First-principles data

compound  space group  functional  remark  result  measured
C12A7  I-4  PBE+D3  the highest polar mode's  TO(Γ) frequency 909 cm-1  -
fluorite zirconia  -  revPBE+D3  -  TO(Γ) frequency 240 cm-1  zone-centre TO phonon 354 cm⁻¹ (fluorite)
wolframite-type MgWO4  P2/c  DFT-LDA  the highest polar mode's  TO(Γ) frequency 873 cm-1  -
RbFeMo2O8  P-3m1  PBE+U  the highest polar mode's  TO(Γ) frequency 935 cm-1  -
zinc cobaltite  Fd-3m  BLYP  the highest polar mode's  TO(Γ) frequency 594 cm-1  -
Ta3N5  Cmcm  r2SCAN0  the highest polar mode's  TO(Γ) frequency 887 cm-1  -
platinum diselenide  P-3m1  RPBE  it relaxed far from the starting structure; the highest polar mode's  TO(Γ) frequency 219 cm-1  -
lithium hexafluorozirconate  P-31m  r2SCAN+D3  the highest polar mode's  TO(Γ) frequency 498 cm-1  -
beta-silver molybdate  -  r2SCAN+D4  the highest polar mode's  TO(Γ) frequency 788 cm-1  -
silicon  -  AM05  -  TO(Γ) frequency 509 cm-1; ωLO(Γ) 509 cm-1  zone-centre TO phonon 520 cm⁻¹ (diamond, degenerate with LO, Raman), zone-centre LO phonon 520 cm⁻¹ (Raman scattering)
cadmium chloride  R-3m  RPBE  it relaxed far from the starting structure; the highest polar mode's  TO(Γ) frequency 193 cm-1  -
rock-salt lead selenide  -  HSE06 hybrid DFT  -  TO(Γ) frequency 28.5 cm-1  zone-centre TO phonon 44 cm⁻¹ (NaCl type, 77 K)
cubic lead fluoride  -  GGA-PBEsol  -  TO(Γ) frequency 109 cm-1  zone-centre TO phonon 102 cm⁻¹ (fluorite, infrared-active F1u mode)
chalcopyrite cadmium silicon phosphide  -  GGA-PBE  the highest polar mode's  TO(Γ) frequency 458 cm-1  -
potassium iodide  Fm-3m  r2SCAN+D3  -  TO(Γ) frequency 108 cm-1  zone-centre TO phonon 101 cm⁻¹ (rock-salt, single crystal, from assignment of second-order Raman spectra)
potassium chloride  -  HSE06 hybrid DFT  -  TO(Γ) frequency 131 cm-1  zone-centre TO phonon 143 cm⁻¹ (300 K, absorption spectra)
γ-copper(I) iodide  F-43m  HSE06 hybrid DFT  -  TO(Γ) frequency 122 cm-1  zone-centre TO phonon 128 cm⁻¹ (zinc blende, 190 K, Raman)
alpha-manganese(II,III) oxide  -  PBE+D3  D3 may have made this false; the highest polar mode's  TO(Γ) frequency 563 cm-1  -
sodium iodide  Fm-3m  PET-OMat, harmonic, on a structure that the potential relaxed and DFT didn't  -  TO(Γ) frequency 101 cm-1  zone-centre TO phonon 116 cm⁻¹ (NaCl type, infrared absorption)
ZnWO4  P2/c  HSE06+D3  the highest polar mode's  TO(Γ) frequency 897 cm-1  -
bismuth telluroiodide  P3m1  r2SCAN+D4  the highest polar mode's  TO(Γ) frequency 152 cm-1  -
corundum-type Mg4Ta2O9  P-3c1  PBE0  the highest polar mode's  TO(Γ) frequency 777 cm-1  -
zero-dimensional perovskite Cs4PbBr6  R-3c  PBE+D3  the highest polar mode's  TO(Γ) frequency 104 cm-1  -
calcium fluoride  Fm-3m  vdW-DF-cx  -  TO(Γ) frequency 250 cm-1  zone-centre TO phonon 257 cm⁻¹ (fluorite, F1u mode, infrared)